Simulation summary

Cs2 I6 Po1 (Fm-3m) by TM -> calculated band gap 1.59 eV
Y-Sc-Al compound Y<sub>5</sub>ScAl<sub>4</sub> (P4/mmm), (110)-oriented surface, 7.5 Å film by r2SCAN meta-GGA -> work function 3.51 eV
Ge1 In1 Te3 (R-3) by SCAN -> calculated band gap 0.80 eV
Br5 Cl1 Cs2 Ti1 (I4mm), (100)-oriented surface, 7.5 Å film by r2SCAN meta-GGA -> ionization potential 6.68 eV
Ti4Pt5Zn (P4/mmm) by GGA-PBEsol -> bulk modulus 215 GPa
Sc<sub>4</sub>InBiO (scandium indium bismuth oxide) (P2<sub>1</sub>/m) by r2SCAN meta-GGA -> lattice constant a 6.080 Å, lattice constant b 6.083 Å, lattice constant c 8.380 Å
SnHg<sub>3</sub>S<sub>4</sub> (tin mercury sulfide) (I-42m), (100)-oriented surface, 15.0 Å film by optB88-vdW -> calculated band gap 0.39 eV
V-Ni-Ga compound VNiGa<sub>2</sub> (P4/mmm) by MACE-MPA-0 (machine-learned potential) -> shear modulus (Hill average) 51.96 GPa, Young's modulus (Hill average) 137.5 GPa, elastic constant C11 223.2 GPa, elastic constant C12 71.00 GPa, elastic constant C13 108.1 GPa, elastic constant C33 152.2 GPa